First-principles data

crystal & symmetry & case & theory & remark & conduction-band effective mass [m_e] & experiment \\
\hline
Si2GeO6 & C222 & - & GGA-PBEsol & - & 0.54 & - \\
Ba10P5ClBr4 & R-3m & - & RPBE & - & 0.47 & - \\
hexagonal lanthanum oxide & P-3m1 & biaxially strained by -2% in the (0001) plane & PBE+D3(BJ) & - & 1.36 & - \\
AlGa3In4N8 & P-4 & biaxially strained by +2% in the (001) plane & GGA-PBEsol & - & 0.07 & - \\
w-BN & P63mc & +2.4% uniaxial strain along [1-100], other dimensions held & GGA-PBE & - & 0.42 & - \\
Na3Cl2I & P-3m1 & - & GGA-PBEsol & - & 0.36 & - \\
cubic perovskite cesium lead iodide & - & - & GGA-PBEsol & - & 0.15 & - \\
chromium(II) chloride & Pnn2 & - & GGA-PBE & - & 2.38 & - \\
Al2CS & R3m & - & r²SCAN & - & 0.33 & - \\
CaBaF4 & R-3m & - & GGA-PBEsol & - & 0.50 & - \\
MoW3Se8 & P-6m2 & uniaxially strained by +3% along [11-20] & rev-vdW-DF2 & doubtful & 0.61 & - \\
GaAl2In3Se4Te2 & - & two-dimensional structure, ε = +3% along the shortest lattice translation, zero transverse strain & PBE+D4 & - & 0.21 & - \\
B4N3P & Cm & +3.6% shear strain between [010] and [100] & GFN1-xTB (tight binding) & doubtful & 1.68 & - \\
Sn4MgO5 & R3m & - & GGA-PBE & - & 0.54 & - \\
AlGaO3 & R-3c & - & r²SCAN & - & 0.34 & - \\
CSi5N8 & I-4 & - & GGA-PBEsol & - & 0.55 & - \\
Sn3SO6 & Cmcm & - & r2SCAN+rVV10 & - & 1.39 & - \\
Al2GaN3 & P3m1 & biaxially strained by -0.5% in the (0001) plane & GGA-PBE & - & 0.28 & - \\
zinc-blende boron phosphide & - & - & GGA-PBE & - & 0.31 & electron mass = 0.67 m_e (zincblende, 300 K) \\
Pb5SnS4Se2 & P1 & - & r²SCAN & doubtful: the gap is so narrow that the bands may be inverted & 0.13 & - \\
Ca3Mn2O7 & Cmcm & -1.2% biaxial strain in the (001) plane & LDA & doubtful: the gap is so narrow that the bands may be inverted & 1.40 & - \\
Al4TeSe2S & - & sheet, +4% uniaxial strain in its plane, at right angles to a shortest lattice vector, other dimensions held & GGA-PBEsol & - & 0.51 & - \\
Lu2YSc3O9 & P3m1 & +1.5% biaxial strain in the (0001) plane & MS2 & - & 1.45 & - \\
TiSnBa2O6 & P4/mmm & biaxially strained by -1% in the (001) plane & TPSS & doubtful & 0.68 & - \\